First-principles data

dissociation of adsorbed CH₃C(C)C into adsorbed CH₂C(C)C and H on Ni(111) by RPBE//rev-vdW-DF2 (remark: not checked against measurements) => ΔE_rxn (species adsorbed separately) 0.70 eV
freestanding ZrO₂ membrane with (101) faces and 8 cation layers, derived from the polar oIII polymorph (Pca2_1), polar axis c, with 1 × (NH2⁻ added on the positive face and H⁺ added on the negative face) per 37 Å² cell by r2SCAN+rVV10 (remark: not checked against measurements; sensitive to the arrangement of H; the k-mesh can miss a band edge) => bulk-referenced electron affinity (positive polarization face) 1.96 eV, E_vac − E_CBM(bulk) at the negative polar face 1.79 eV
amorphous Al₂O₃ with 7.2 OH per 100 Å² of surface, reaction [C2H3O2]* + Mo(MeCp)(CO)2(NO) → [C2H3O2]Mo(MeCp)(CO)(NO)* + CO (Mo(MeCp)(CO)2(NO) = dicarbonyl(methylcyclopentadienyl)(nitrosyl)molybdenum) at a full inhibitor layer of acetic acid (bound by AcOH + OH* → C2H3O2* + H2O; 5.4 per nm²), less one molecule per cell,, 1.11 nm² cell, gas at 10 Pa by transition-state theory on rev-vdW-DF2//r2SCAN+rVV10 (remark: not checked against measurements; an unconfirmed saddle; one patch of a glass that a learned potential made; the reference layer relaxed to a lower form; the slab has a lower form; with estimated vibrations) => Arrhenius activation energy of the surface reaction starting from the adsorbed state at 250 °C 1.85 eV, log k (base 10, k in s⁻¹) for the surface reaction from the adsorbed state at 250 °C -4.9, lg(k_rev/s⁻¹), T = 250 °C 7.6, base-10 logarithm of the reactive sticking coefficient, 250 °C -16.4
layered hexagonal (held flat) Al0.67Sc0.33N with B on 12.5% of the cation sites, stress-free, one quasi-random Al26Sc16B6N48 cell by r²SCAN (remark: not checked against measurements) => energy relative to the wurtzite-type (B4) structure 215.1 meV per formula unit
cubic Y2O3 (space group Ia-3), Cl migration by the interstitial mechanism, path: the lowest for long-range travel, charge -1 by GGA-PBEsol (remark: a rival form or path lies close; not checked against measurements) => migration volume ΔVm = ∂Em/∂P 2.3 Å³, strain derivative of the migration barrier for biaxial strain in the (001) plane (tensile positive), minimum over orientations -66 meV/%, biaxial strain sensitivity of the activation energy for migration, (001) plane, tension positive, signed maximum over orientations 56 meV/%, lower limit over orientations of the slope of hopping barrier versus tensile strain, uniaxial loading along [110] -56 meV/%, (∂Em/∂ε)_max over orientations, uniaxial stress along [110], tension positive 45 meV/%
host Ga-O bond close to the interface of an amorphous Al₂O₃ film on amorphous InGaZn₄O₇, 0.3 Å into the amorphous InGaZn4O7 from interface 1, total charge 0, reaction: Ga-O + H2 → Ga-H + H-O by HISS + transition-state theory with a kT/h prefactor (remark: one path at one site in one model; an end point may not be fully relaxed; the products have a lower arrangement; not checked against measurements) => log10 kr (s⁻¹, ZPE-corrected, T = 125 °C) 9.5, log10 kr (s⁻¹, ZPE-corrected, T = 400 °C) 11.1
CaSi (calcium monosilicide) (space group Cmcm), point defect Siᵢ by r²SCAN (remark: another form may be the real one) => relaxation volume in a 192-site supercell 30.2 Å³, separation between the defect atom and its nearest Si neighbour 2.18 Å
the reaction MoOBr3* → MoBr3* + O* on Mo/N-terminated β-Mo2N(001) by harmonic transition-state theory on rev-vdW-DF2 (remark: this method missed its lab check on barriers; a much lower path may exist; a reactant or product has no intact minimum) => log10 kf(200 °C) in s⁻¹ -1.4, log10 kf(300 °C) in s⁻¹ 1.2, log10 kf(400 °C) in s⁻¹ 3.0
interstitial H in amorphous In-Ga-Zn oxide (In:Ga:Zn = 2:1:1) by HSE (remark: a learned potential made the glass; the activation energy is too high, to judge by measurements) => standard deviation over samples of the long-range migration barrier from the deepest site, charge +1 0.20 eV
interstitial chlorine in an amorphous HfO₂ stack between TiN(001) electrodes, enriched by 5.2 O per nm², 2.3 Å from the electrode's outer plane at interface 1, 8.6×10¹³ per cm² by HSE (remark: one site in one model; the defect moves or rebonds away from this site; includes a wider rearrangement of the stack; not checked against measurements) => formation energy at the metal gate Fermi level, chemical potential from Cl₂ molecules 0.62 eV
vapor-phase ligand metathesis of Rh(CH₂CHCH₂)(CO)₂ with SiH₂Cl₂ giving RhCl(CO)₂ and SiH₂ClCH₂CHCH₂ by r2SCAN-D4//ωB97X-D3(BJ) (remark: not checked against measurements) => singlet TS enthalpy at 298 K with respect to the isolated reactants (step 1 of 2) 81.7 kJ/mol
beta-yttrium trifluoride, point defect Ge_Y by G₀W₀@r2SCAN + r2SCAN relaxation energies (remark: an unsure finite-size correction; the carriers may be the host's own; a charge may not be stable; the host's gap may be too narrow; not converged with the cell's size; not checked against measurements) => charge-state transition level (−2/−3) referenced to the VBM 10.69 eV
vapor-phase dissociation of [CuI]2 to two CuI molecules by B2GP-PLYP-D3(BJ)//ωB97X-D3(BJ) (remark: not checked against measurements) => bond dissociation energy (BDE) at 0 K 2.50 eV
bilayer-stepped 4H-SiC(0001̄):H surface, reaction NH2(g) + H* → NH3(g) (abstraction by a radical) at a surface Si atom at a step's edge, 2.62 nm² cell by ωB97M-V//r2SCAN+rVV10 with a CCSD(T) cluster correction (remark: not checked against measurements) => E_ads before reaction (negative = bound) -0.17 eV, energy of reaction between isolated reactants and isolated products -0.84 eV, reaction energy ΔE, separated reactants → adsorbed products (before desorption) -1.08 eV, E_des of the gaseous product 0.24 eV
Ir (iridium) (space group Fm3̄m), freestanding 1.78 nm thick membrane with (111) surface orientation, made, 8 atomic layers, with 7.8 O atoms/nm² adsorbed in an ordered layer on the top face, 300 K, current along [1-21] by PBEsol on rescaled r2SCAN geometries (remark: not checked against measurements) => ballistic-limit G/W (chemical potential shift Δμ = -0.2 eV) 33.9 G₀/nm, ballistic-limit G/W (chemical potential shift Δμ = -0.1 eV) 33.2 G₀/nm, ballistic-limit G/W (chemical potential shift Δμ = +0.1 eV) 33.0 G₀/nm, ballistic-limit G/W (chemical potential shift Δμ = +0.2 eV) 33.3 G₀/nm
gaseous In(NCO)2, name: bis(isocyanato)indium by ωB97M-V without VV10//ωB97X-D3(BJ) (remark: not checked against measurements) => mean static electronic polarizability ⟨α⟩ 13.0 Å³
La-substituted polar orthorhombic Hf₀.₅Zr₀.₅O₂ with La on 6.25% of cation sites and 1.56% of the O sites vacant to compensate it, (001) film at +1% biaxial strain, one quasi-random Hf15Zr15La2O63 cell, uniform polarization reversal through the tetragonal structure by r2SCAN+rVV10 (remark: not checked against measurements; the tetragonal structure is no minimum here, so the path may pass by others) => polarization reversal barrier 62.0 meV per formula unit, reaction energy of polarization switching, E_final − E_initial, without dopant rearrangement 40.2 meV per formula unit, ferroelectric polarization Ps along c, half of the total reversal 2P_s 43.5 μC/cm2
2H-molybdenum diselenide, point defect Ru_Mo by r2SCAN+rVV10 with HSE06 band edges (remark: less sure for a partly filled d or f shell) => charge-state transition level (+1/0) referenced to the VBM 0.62 eV, charge-state transition level (+1/0) under the CBM 0.78 eV, charge-state transition level (0/−1) referenced to the VBM 1.21 eV, charge-state transition level (0/−1) under the CBM 0.19 eV
non-crystalline Al₂O₃ layer over a non-crystalline SiO₂ underlayer, O vacancy with added H (charge +1; 0.3 Å into the amorphous Al2O3 from the interface; nearest its centre are H at 0.0 Å, Si at 1.5 Å and O at 2.5 Å) in a stack by PBEsol on HSE06 geometries (remark: atoms' shifts narrowly missed their lab check; one small model of the interface; includes a wider rearrangement of the stack) => Al 2p ΔBE due to the defect (initial state, single atom, r = 2.9 Å from the defect centre) 1.32 eV, Si 2p ΔBE due to the defect (initial state, single atom, r = 3.0 Å from the defect centre) 0.39 eV, O 1s ΔBE due to the defect (initial state, single atom, r = 3.0 Å from the defect centre) 0.26 eV, Al 2p ΔBE due to the defect (initial state, single atom, r = 3.4 Å from the defect centre) 0.42 eV, O 1s ΔBE due to the defect (initial state, single atom, r = 3.4 Å from the defect centre) 1.43 eV, Al 2p ΔBE due to the defect (initial state, single atom, r = 3.6 Å from the defect centre) 0.30 eV
α-quartz silicon dioxide (space group P3₂21), point defect Ir_Si, charge 0, spin 3/2, about C1 symmetry, nucleus: O with 2 Si at 1.60 to 1.61 Å, 4.1 Å from the atom with the most spin by HSE => isotropic part of the ¹⁷O hyperfine tensor -1.04 MHz, b(¹⁷O) in A∥ = a + 2b -0.73 MHz, ¹⁷O quadrupole coupling constant -5.23 MHz, quadrupolar asymmetry parameter ηQ 0.33, net unpaired spin inside the atomic Voronoi polyhedron 0.011 electrons, integrated p spin density inside the atomic PAW sphere 0.009 electrons
Ag (elemental silver), point defect In_Ag by RPBE (remark: the same calculation in PBEsol missed its lab check) => one third of the trace of the isotropic elastic dipole tensor, Tr(P)/3 (positive if the defect expands the lattice) 2.0 eV
gas-phase dissociative electron attachment e⁻ + MoEtCl4 → MoEtCl3⁻ + Cl by PBE0-D3(BJ)//ωB97X-D3(BJ) (remark: not checked against measurements) => thermochemical threshold at 0 K -0.05 eV
CuAu-type In₀.₅Ga₀.₅As, diffusion of interstitial lithium, an ordered alloy, path: the lowest for long-range travel within one plane, charge +1 by HSE (remark: a rival form or path lies close; not checked against measurements) => migration volume ΔVm = ∂Em/∂P 2.2 Å³, strain derivative of the migration barrier for biaxial strain in the (001) plane (tensile positive) -10 meV/%, minimum strain derivative of the migration barrier over orientations, for tensile strain under uniaxial stress along [100] of the tetragonal cell -7 meV/%, maximum strain derivative of the migration barrier over orientations, for tensile strain under uniaxial stress along [100] of the tetragonal cell -3 meV/%
amorphous MoO₃ with an OH density of 4.1 nm⁻², as a model of native Mo oxide, reaction O-H* + Ru(tmm)(CO)3 → O-Ru(CO)3(tmm·H)* (Ru(tmm)(CO)3 = tricarbonyl(trimethylenemethane)ruthenium), 1.46 nm² cell by ωB97M-V//r2SCAN+rVV10 (remark: not checked against measurements; one patch of a glass that a learned potential made) => reaction energy with the products still adsorbed, referenced to the separated reactants -1.50 eV
an isolated pair of neutral P and Ga atoms, lowest electronic state found, spin-unrestricted by scalar-relativistic r2SCAN => twice the total spin projection (2S_z) at 0.2 Å 2, twice the total spin projection (2S_z) at 0.25 Å 2, twice the total spin projection (2S_z) at 0.3 Å 2, twice the total spin projection (2S_z) at 0.35 Å 2, twice the total spin projection (2S_z) at 0.4 Å 2, twice the total spin projection (2S_z) at 0.45 Å 0.00
gas-phase dissociative ionization e⁻ + NEt3 → NEt2⁺ (rearranged) + C2H5 + 2 e⁻, parent molecule: triethylamine by CCSD(T)//ωB97X-D3(BJ) => thermochemical threshold at 0 K 8.30 eV
amorphous InGaZnO₄ with a low mass density of 4.75 g cm⁻³, Zn atom (bonded to 4 O; 3.30 Å from the defect) at an O vacancy holding one H (charge +1; as H on metal; the missing O was bonded to 2 In and 1 Ga; nearest metals Ga at 1.7 Å, In at 2.1 Å, Zn at 3.3 Å, In at 3.4 Å and In at 3.6 Å) by r²SCAN (remark: such values missed their lab check; a learned potential made the glass; includes a lasting rearrangement of the glass) => ⁶⁷Zn quadrupolar coupling constant C_Q -30.2 MHz, ηQ 0.86
reaction Al(C₂H₅)₃I* + ScI₂* → Al(C₂H₅)₂I* + Sc(C₂H₅)I₂* on the Al/Sc-terminated Al₃Sc(111) surface by rev-vdW-DF2 (remark: this method puts whole depositions too far uphill; an adsorbate has partly split) => ΔE_rxn (species adsorbed separately) -0.90 eV
wurtzite GaN with In on 16.7% of the cation sites, (0001) film at -1% biaxial strain, one quasi-random Ga40In8N48 cell by r2SCAN+rVV10 (remark: not checked against measurements) => static dielectric constant perpendicular to c at fixed strain 9.82, static dielectric constant parallel to c at constant strain, ε∥^S 11.05
pair of neutral P and Co atoms in vacuum, lowest electronic state found, spin-unrestricted by scalar-relativistic r2SCAN => twice the total spin projection (2S_z) at 1.1 Å 2, twice the total spin projection (2S_z) at 1.2 Å 2, twice the total spin projection (2S_z) at 1.3 Å 0.00, twice the total spin projection (2S_z) at 1.4 Å 0.00, twice the total spin projection (2S_z) at 1.5 Å 0.00, twice the total spin projection (2S_z) at 1.6 Å 2
gas-phase reaction SbCl2(OiPr) → SbCl2 + OiPr by a collision-limit estimate on r2SCAN-D4//PBE0-D3(BJ) (remark: not checked against measurements) => upper-limit estimate of log10(k∞ / s⁻¹) at T = 200 °C -12.9, upper-limit estimate of log10(k∞ / s⁻¹) at T = 300 °C -7.2, upper-limit estimate of log10(k∞ / s⁻¹) at T = 400 °C -3.2
Ru in place of one Ni atom 3.8 Å below the Ni-terminated δ-Ni2Si(100) surface, axes b < a < c by RPBE on rescaled rev-vdW-DF2 geometries (remark: the same calculation in rev-vdW-DF2 missed its lab check on pure metals; the clean slab may be magnetic) => Ru-on-Ni substitutional formation energy E_form with chemical potentials from the elemental solids (Ni ferromagnetic) 0.34 eV